Calculated properties

PBE0-D3(BJ)//ωB97X-D3(BJ) predicts that the gas-phase ion-pair formation e⁻ + Mo(CO)(PMe3) → Mo(PMe3)⁻ (as loosely held pieces) + CO⁺ + e⁻ (remark: not checked against measurements) has a thermodynamic threshold energy at 0 K of 15.62 eV. CCSD(T)//ωB97X-D3(BJ) gives the gas-phase ion-pair formation e⁻ + WF5(OH) → WF4(OH)⁺ + F⁻ + e⁻ (remark: not checked against measurements) a thermodynamic threshold energy at 0 K of 10.00 eV. CCSD(T)//ωB97X-D3(BJ) predicts that the gas-phase dissociative ionization e⁻ + Cu(NEt2) → Cu + NEt2⁺ (rearranged) + 2 e⁻ (remark: not checked against measurements) has a thermodynamic threshold energy at 0 K of 7.36 eV. r2SCAN-D4//ωB97X-D3(BJ) predicts that the gas-phase ion-pair formation e⁻ + Cu(acac)(py) → Cu(py)⁺ + acac⁻ + e⁻ (acac: acetylacetonato, py: pyridine) (remark: not checked against measurements) has a thermodynamic threshold energy at 0 K of 7.16 eV. r2SCAN-D4//ωB97X-D3(BJ) gives the gas-phase ion-pair formation e⁻ + HNMe2 → NMe2⁺ (rearranged) + H⁻ + e⁻ (parent molecule: dimethylamine) (remark: not checked against measurements) a thermodynamic threshold energy at 0 K of 9.00 eV. ωB97M-V//ωB97X-D3(BJ) predicts that the gas-phase dissociative ionization e⁻ + W(CO)5(thf) → W(CO)4(thf) + CO⁺ + 2 e⁻ (thf: tetrahydrofuran) (remark: not checked against measurements) has a thermodynamic threshold energy at 0 K of 15.75 eV. ωB97M-V//ωB97X-D3(BJ) gives the gas-phase dissociative electron attachment e⁻ + PMe2(SiMe3) → PMe2 + SiMe3⁻ (remark: not checked against measurements) a thermodynamic threshold energy at 0 K of 2.21 eV. CCSD(T)//ωB97X-D3(BJ) predicts that the gas-phase dissociative electron attachment e⁻ + CuCl(NMe3) → Cu(NMe3)⁻ (as loosely held pieces) + Cl (remark: not checked against measurements) has a thermodynamic threshold energy at 0 K of 4.51 eV. ωB97M-V//ωB97X-D3(BJ) predicts that the gas-phase dissociative electron attachment e⁻ + B(iPr)3 → B(iPr)2⁻ + iPr (remark: not checked against measurements) has a thermodynamic threshold energy at 0 K of 3.87 eV. ωB97M-V//ωB97X-D3(BJ) gives the gas-phase ion-pair formation e⁻ + Mg(EtCp)(OH) → Mg(OH)⁺ + EtCp⁻ + e⁻ (remark: not checked against measurements) a thermodynamic threshold energy at 0 K of 9.15 eV. B2GP-PLYP-D3(BJ)//ωB97X-D3(BJ) gives the gas-phase ion-pair formation e⁻ + Sc(OH)(OEt)2 → Sc(OH)(OEt)⁺ + OEt⁻ + e⁻ (remark: not checked against measurements) a thermodynamic threshold energy at 0 K of 9.13 eV. B2GP-PLYP-D3(BJ)//ωB97X-D3(BJ) predicts that the gas-phase dissociative electron attachment e⁻ + Ge(hmds)2 → Ge(hmds)⁻ + hmds (hmds: bis(trimethylsilyl)amido) (remark: not checked against measurements) has a thermodynamic threshold energy at 0 K of 2.94 eV. B2GP-PLYP-D3(BJ)//ωB97X-D3(BJ) gives the gas-phase ion-pair formation e⁻ + P(NH2)(NHtBu)2 → P(NH2)(NHtBu)⁻ + NHtBu⁺ (rearranged) + e⁻ (remark: not checked against measurements) a thermodynamic threshold energy at 0 K of 7.70 eV. PBE0-D3(BJ)//ωB97X-D3(BJ) gives the gas-phase dissociative ionization e⁻ + Ge(hmds)(OH) → Ge(hmds)⁺ + OH + 2 e⁻ (hmds: bis(trimethylsilyl)amido) (remark: not checked against measurements) a thermodynamic threshold energy at 0 K of 9.88 eV. B2GP-PLYP-D3(BJ)//ωB97X-D3(BJ) predicts that the gas-phase dissociative electron attachment e⁻ + Sc(NH2)(OiPr)2 → Sc(NH2)(OiPr)⁻ + OiPr (remark: not checked against measurements) has a thermodynamic threshold energy at 0 K of 4.53 eV. ωB97M-V//ωB97X-D3(BJ) predicts that the gas-phase dissociative ionization e⁻ + ScCl2(NMe2) → ScCl2 + NMe2⁺ (rearranged) + 2 e⁻ (remark: not checked against measurements; unsure, as CCSD(T) disagrees) has a thermodynamic threshold energy at 0 K of 9.57 eV. B2GP-PLYP-D3(BJ)//ωB97X-D3(BJ) gives the gas-phase dissociative ionization e⁻ + Sn(OEt)4 → Sn(OEt)3 + OEt⁺ (rearranged) + 2 e⁻ (remark: not checked against measurements) a thermodynamic threshold energy at 0 K of 9.52 eV. ωB97M-V//ωB97X-D3(BJ) gives the gas-phase ion-pair formation e⁻ + SeH(OSiMe3) → Se(OSiMe3)⁺ + H⁻ + e⁻ (remark: not checked against measurements) a thermodynamic threshold energy at 0 K of 10.23 eV. CCSD(T)//ωB97X-D3(BJ) gives the gas-phase ion-pair formation e⁻ + Ni(MeCp)(OH) → Ni(MeCp)⁺ + OH⁻ + e⁻ (remark: not checked against measurements; a ground state's spin is unsure) a thermodynamic threshold energy at 0 K of 9.12 eV. ωB97M-V//ωB97X-D3(BJ) predicts that the gas-phase dissociative ionization e⁻ + YCl2(NHtBu) → YCl(NHtBu) + Cl⁺ + 2 e⁻ (remark: not checked against measurements) has a thermodynamic threshold energy at 0 K of 18.44 eV. r2SCAN-D4//ωB97X-D3(BJ) predicts that the gas-phase ion-pair formation e⁻ + InH(NMe2)2 → InH(NMe2)⁻ + NMe2⁺ (rearranged) + e⁻ (remark: not checked against measurements) has a thermodynamic threshold energy at 0 K of 6.58 eV. CCSD(T)//ωB97X-D3(BJ) gives the gas-phase dissociative ionization e⁻ + Mg(EtCp)(NH2) → Mg(NH2)⁺ + EtCp + 2 e⁻ (remark: not checked against measurements) a thermodynamic threshold energy at 0 K of 10.66 eV. ωB97M-V//ωB97X-D3(BJ) predicts that the gas-phase dissociative ionization e⁻ + LaPhCl2 → LaPhCl + Cl⁺ + 2 e⁻ (remark: not checked against measurements) has a thermodynamic threshold energy at 0 K of 18.41 eV. CCSD(T)//ωB97X-D3(BJ) predicts that the gas-phase dissociative ionization e⁻ + SeMe(NHtBu) → Se(NHtBu)⁺ + CH3 + 2 e⁻ (remark: not checked against measurements) has a thermodynamic threshold energy at 0 K of 9.93 eV.